1. Sr3NdTi4O12 [Pm]: r²SCAN+U shortest Ti–O bond length 1.95 Å, shortest Nd–O bond length 2.43 Å, shortest Sr–O bond length 2.54 Å
2. Hf5NbC5 [C2/m]: DFT-r2SCAN shortest Hf–C bond length 2.21 Å, shortest Nb–C bond length 2.29 Å